Simulation summary

clean Ta(110), surface Ta atom (bonded to 14 Ta; 2.2 Å below the surface's top heavy atom; one of 16 alike) by r²SCAN ΔSCF on r²SCAN+rVV10 geometries -> BE(Ta 4f7/2) relative to the Fermi edge with single-line experimental calibration 21.58 eV, tantalum 4f7/2 core-electron binding energy shift (ΔCEBE) from the same level in the substrate 0.01 eV, initial-state Ta 4f7/2 chemical shift referenced to the substrate signal -0.03 eV, Ta 4f7/2 core-level shift from the substrate line (final-state part only) 0.04 eV
bare cubic TaN(100), distorted, surface Ta atom (bonded to H and 5 N; 0.5 Å below the adsorbate-free surface's top heavy atom) beside reacted SiHMe3 (split into C3H9Si (on N) and H (on Ta)), coverage 0.65 per nm² by r²SCAN ΔSCF on r²SCAN+rVV10 geometries (remark: its lab check passed, but had no case like this; the thin slab distorts; the surface is metastable, as it has a lower form; the slab is probably too thin, so it may be 0.4 eV off; its calibration, in a metal, may not carry over; other products may be lower) -> BE(Ta 4f7/2) relative to the Fermi edge with single-line experimental calibration 23.63 eV
clean Cu(111), Ta atom (bonded to 5 F, and to Cu of the surface) of intact adsorbed TaF5, θ = 1.14 nm⁻² by r²SCAN ΔSCF on r²SCAN+rVV10 geometries (remark: its lab check passed, but had no case like this; its calibration, in a metal, may not carry over; less sure for a transition metal in a compound) -> BE(Ta 4f7/2) relative to the Fermi edge with single-line experimental calibration 26.85 eV
bare Ir(111), Ta atom (bonded to 5 Cl, and to 3 Ir of the surface) of intact adsorbed TaCl5, coverage 0.98 per nm² by RPBE ΔSCF on r²SCAN+rVV10 geometries (remark: its lab check passed, but had no case like this; its calibration, in a metal, may not carry over; less sure for a transition metal in a compound) -> BE(Ta 4f7/2) relative to the Fermi edge with single-line experimental calibration 24.20 eV
hydroxylated α-Al2O3(0001) (15.3 bridging OH/nm²), Ta atom (in Cl4Ta; bonded to 4 Cl, and to 3 O of the surface) of the adsorbed product of the step O-H* + TaCl5 → O-TaCl4* + HCl, θ = 0.73 nm⁻² by r²SCAN ΔSCF on r²SCAN+rVV10 geometries (remark: its lab check passed, but had no case like this; its calibration, in a metal, may not carry over; the product may have lower forms; less sure for a transition metal in a compound) -> Ta 4f7/2 core ionization energy (relative to the vacuum level of the surface with no adsorbate, calibrated using one experimental peak) 30.88 eV
pristine C54 TiSi2(001), Ta atom (in Cl4Ta; bonded to 4 Cl, and to 2 Si and 2 Ti of the surface) of reacted TaCl5 (split into Cl4Ta (on Si and Ti) and Cl (on Ti)), θ = 0.64 nm⁻² by RPBE ΔSCF on r²SCAN+rVV10 geometries (remark: its lab check passed, but had no case like this; the thin slab distorts; the surface is metastable, as it has a lower form; its calibration, in a metal, may not carry over; other products may be lower; less sure for a transition metal in a compound) -> BE(Ta 4f7/2) relative to the Fermi edge with single-line experimental calibration 23.41 eV
SiO2 (amorphous, 4.1 surface OH per nm²), Ta atom (in Cl3Ta; bonded to 3 Cl, and to 2 O of the surface) of the adsorbed product of the step O-H* + O-TaCl4* → (O)2TaCl3* + HCl (earlier: TaCl5 binds at O-H and loses Cl as HCl), θ = 0.69 nm⁻² by HSE06 ΔSCF on r²SCAN+rVV10 geometries (remark: its lab check passed, but had no case like this; one small patch, and a learned potential made the glass; the surface is metastable, as it has a lower form; its calibration, in a metal, may not carry over; the product may have lower forms; less sure for a transition metal in a compound) -> Ta 4f7/2 core ionization energy (relative to the vacuum level of the surface with no adsorbate, calibrated using one experimental peak) 33.30 eV
Ta2O5 (amorphous, 4.7 surface OH per nm²), surface Ta atom (bonded to 6 O; 2.8 Å below the surface's top heavy atom; one of 3 alike) by HSE06 ΔSCF on r²SCAN+rVV10 geometries (remark: its lab check passed, but had no case like this; one small patch, and a learned potential made the glass; the surface is metastable, as it has a lower form; its calibration, in a metal, may not carry over; less sure for a transition metal in a compound) -> Ta 4f7/2 binding energy (referenced to the vacuum level, calibrated to one measured line) 30.97 eV
Mo(110) with half a monolayer of O adsorbed at three-fold hollows in a (2×1) pattern, Ta atom (bonded to 5 Cl, and to O of the surface) of intact adsorbed TaCl5, θ = 0.89 nm⁻² by RPBE ΔSCF on r²SCAN+rVV10 geometries (remark: its lab check passed, but had no case like this; its calibration, in a metal, may not carry over; at best metastable, as a reacted form is lower; less sure for a transition metal in a compound) -> BE(Ta 4f7/2) relative to the Fermi edge with single-line experimental calibration 25.01 eV
InGaZnO4 (amorphous, 6.9 surface OH per nm²), Ta atom (bonded to 5 Cl, and to O of the surface) of intact adsorbed TaCl5, θ = 0.86 nm⁻² by PBEsol ΔSCF on r²SCAN+rVV10 geometries (remark: its lab check passed, but had no case like this; one small patch, and a learned potential made the glass; the surface is metastable, as it has a lower form; its calibration, in a metal, may not carry over; at best metastable, as a reacted form is lower; a bond of the surface opens; less sure, as electrons probably drifted into a level that the hole pulls down; less sure for a transition metal in a compound) -> Ta 4f7/2 core ionization energy (relative to the vacuum level of the surface with no adsorbate, calibrated using one experimental peak) 30.73 eV
Si(100)-(2×1) with two H atoms per dimer, one at each end, Ta atom (bonded to H and 5 Cl) of intact adsorbed TaCl5, θ = 0.85 nm⁻² by PBEsol ΔSCF on r²SCAN+rVV10 geometries (remark: its lab check passed, but had no case like this; its calibration, in a metal, may not carry over; less sure, as electrons probably drifted into a level that the hole pulls down; less sure for a transition metal in a compound) -> Ta 4f7/2 core ionization energy (relative to the vacuum level of the surface with no adsorbate, calibrated using one experimental peak) 30.97 eV
gaseous tantalum pentachloride (TaCl5), Ta atom (bonded to 5 Cl), isolated-molecule calculation by RPBE ΔSCF on r²SCAN+rVV10 geometries (remark: its lab check passed, but lacked some of these elements; its calibration, in a metal, may not carry over; less sure for a transition metal in a compound) -> Ta 4f7/2 binding energy (referenced to the vacuum level, calibrated to one measured line) 33.30 eV